formula	symmetry	case	method	theoretical band gap E_g [eV]	observed
calcia (CaO)	P63/mmc, #194	+1.5% biaxial strain in the (0001) plane	HSE06	4.72	unstrained CaO (NaCl type, Fm-3m): band gap 7.0 eV (approximate value)
ordered SnSe0.5Te0.5	Pmmn, #59	-	TASK	0.00	-
BaSr5Si2O10	Fmm2, #42	-	GW (G0W0 from r2SCAN)	5.66	-
YRuCu	Imma, #74	-2% biaxial strain in the (001) plane	PBEsol	0.00	-